Computed values

When the band of the O-H stretch of OH bonded to Hf (the highest in wavenumber of 3 such; one mode per cell) at the reacting site before the step Hf-O-H* + SiH3(NiPr2) → Hf-O-SiH3* + HNiPr2 (earlier: HfCl4 binds at O-H and loses Cl as HCl, then H2O replaces the grafted group's Cl with OH, releasing HCl (three times)) on α-cristobalite SiO2(101) with 4.9 single silanols per nm² (1.6 nm² cell) is calculated with PBEsol (remark: not checked against measurements), the absolute IR intensity A per cell (E-field perpendicular to the surface) is 110 km/mol.
We ran PBEsol on the band of the Mo-Cl stretch of Cl bonded to Mo (mixed with the skeletal bend at Mo bonded to Cl, two O and Si; one mode per cell) at the reacting site after the step Si-H* + MoO2Cl2 → Si-MoO2Cl* + HCl on hydrogen-terminated silicon (111) with one hydrogen atom on every surface atom (1.2 nm² per periodic cell) (remark: not checked against measurements; the product may have lower forms) and found that its absolute IR intensity A per cell (E-field perpendicular to the surface) is 15 km/mol.
When the band of the scissor of NH2 bonded to Si (6 modes per cell) at the reacting site before the step N-MoF5* + N2H4 → N-MoF4(NHNH2)* + HF (earlier: MoF6 binds at N-H and loses F as HF; one surface proton had also moved) on β-Si3N4(0001) with 6.0 NH2 and 6.0 NH per nm² (1.5 nm² cell) is calculated with PBEsol (remark: not checked against measurements), the absolute IR intensity A per cell (E-field perpendicular to the surface) is 140 km/mol.
When the band of the umbrella of SiH3 bonded to Ge (2 modes per cell) at the reacting site after the step Si2H6(g) → SiH3* + SiH3* (at the two atoms of one dimer (bare Ge and bare Ge)) on Ge(001)-(2×1):H surface (termination intact outside the sites involved) (2.6 nm² per periodic cell) is calculated with PBEsol (remark: not checked against measurements; the product may have lower forms), the absolute IR intensity A per cell (E-field perpendicular to the surface) is 190 km/mol.
When the band of the antisymmetric Si-C stretch of CH3 bonded to Si (mixed with the rock of CH3 bonded to Si; 2 modes per cell) at the reacting site after the step O-H* + SiMe3Cl → O-SiMe3* + HCl on hydroxylated α-Al2O3(0001), with 15.3 bridging OH per nm² (1.4 nm² cell) is calculated with rev-vdW-DF2 (remark: not checked against measurements; the product may have lower forms), the absolute IR intensity A per cell (E-field perpendicular to the surface) is 0.5 km/mol.
When the band of the Mo-O stretch of O bonded to Al and Mo (mixed with the Al-O stretch of O bonded to Al and Mo; one mode per cell) at the reacting site after the step MoO2Cl2 → MoO2Cl* + Cl* on bare AlN(10-10) (0.9 nm² per periodic cell) is calculated with r2SCAN+rVV10 (remark: not checked against measurements; the product may have lower forms), the absolute IR intensity A per cell (E-field perpendicular to the surface) is 0.1 km/mol.